Computed values

Compound & Space group & Method & Result \\
\hline
trigonal PuAlSrO6 & P-31c & r2SCAN+U & average atomic basin volume of strontium from Bader analysis 17.6 Å³; average atomic basin volume of aluminum from Bader analysis 3.2 Å³; average atomic basin volume of plutonium from Bader analysis 13.1 Å³; average atomic basin volume of oxygen from Bader analysis 15.4 Å³ \\
monoclinic AlNiZnO4 & C2/c & r2SCAN+U & average atomic basin volume of zinc from Bader analysis 10.3 Å³; average atomic basin volume of aluminum from Bader analysis 3.2 Å³; average atomic basin volume of nickel from Bader analysis 7.5 Å³; average atomic basin volume of oxygen from Bader analysis 11.6 Å³ \\
monoclinic Tl3SbBr6 & P21/c & r2SCAN+rVV10 & average atomic basin volume of thallium from Bader analysis 31.6 Å³; average atomic basin volume of antimony from Bader analysis 20.3 Å³; average atomic basin volume of bromine from Bader analysis 37.8 Å³ \\
monoclinic Ag2Ca2F7 & C2/m & r²SCAN & average atomic basin volume of silver from Bader analysis 20.0 Å³; average atomic basin volume of calcium from Bader analysis 12.6 Å³; average atomic basin volume of fluorine from Bader analysis 17.5 Å³ \\
orthorhombic Mo2W3Nb & Imma & r²SCAN & average atomic basin volume of niobium from Bader analysis 14.1 Å³; average atomic basin volume of tungsten from Bader analysis 16.9 Å³; average atomic basin volume of molybdenum from Bader analysis 16.0 Å³ \\
tetragonal PdRu2Zr3 & P4/mmm & r²SCAN & average atomic basin volume of zirconium from Bader analysis 13.6 Å³; average atomic basin volume of ruthenium from Bader analysis 21.8 Å³; average atomic basin volume of palladium from Bader analysis 22.1 Å³ \\
tetragonal MnCu2Sb & P4/mmm & r²SCAN & average atomic basin volume of copper from Bader analysis 13.5 Å³; average atomic basin volume of manganese from Bader analysis 12.2 Å³; average atomic basin volume of antimony from Bader analysis 21.5 Å³ \\
monoclinic Ga6Pt3La & P21/m & r²SCAN & average atomic basin volume of lanthanum from Bader analysis 22.1 Å³; average atomic basin volume of platinum from Bader analysis 23.5 Å³; average atomic basin volume of gallium from Bader analysis 14.9 Å³ \\
BaIn6Ga2 & P4/mmm & r²SCAN & average atomic basin volume of barium from Bader analysis 28.2 Å³; average atomic basin volume of indium from Bader analysis 26.6 Å³; average atomic basin volume of gallium from Bader analysis 24.6 Å³ \\
Ti8VBi2 & C2/m & r²SCAN & average atomic basin volume of titanium from Bader analysis 15.1 Å³; average atomic basin volume of vanadium from Bader analysis 18.4 Å³; average atomic basin volume of bismuth from Bader analysis 31.4 Å³ \\
tetragonal AlCuS2 & P-4m2 & r²SCAN & average atomic basin volume of copper from Bader analysis 13.6 Å³; average atomic basin volume of aluminum from Bader analysis 5.3 Å³; average atomic basin volume of sulfur from Bader analysis 27.2 Å³ \\
triclinic C14H16FN5O3 & P-1 & r2SCAN+rVV10 & average atomic basin volume of carbon from Bader analysis 8.6 Å³; average atomic basin volume of hydrogen from Bader analysis 5.2 Å³; average atomic basin volume of oxygen from Bader analysis 14.8 Å³; average atomic basin volume of nitrogen from Bader analysis 13.2 Å³; average atomic basin volume of fluorine from Bader analysis 15.4 Å³ \\
orthorhombic CuPtPdMg & Pmmm & r²SCAN & average atomic basin volume of magnesium from Bader analysis 5.0 Å³; average atomic basin volume of palladium from Bader analysis 18.4 Å³; average atomic basin volume of platinum from Bader analysis 21.6 Å³; average atomic basin volume of copper from Bader analysis 12.1 Å³ \\
trigonal AcCs3Sb2O6 & P-3m1 & r2SCAN+rVV10 & average atomic basin volume of cesium from Bader analysis 34.5 Å³; average atomic basin volume of actinium from Bader analysis 21.4 Å³; average atomic basin volume of antimony from Bader analysis 28.4 Å³; average atomic basin volume of oxygen from Bader analysis 16.9 Å³ \\
orthorhombic InCa2N & Cmcm & r²SCAN & average atomic basin volume of calcium from Bader analysis 14.5 Å³; average atomic basin volume of indium from Bader analysis 38.1 Å³; average atomic basin volume of nitrogen from Bader analysis 20.7 Å³ \\
YNi2As2 & I4/mmm & r²SCAN & average atomic basin volume of yttrium from Bader analysis 15.2 Å³; average atomic basin volume of nickel from Bader analysis 12.8 Å³; average atomic basin volume of arsenic from Bader analysis 19.3 Å³ \\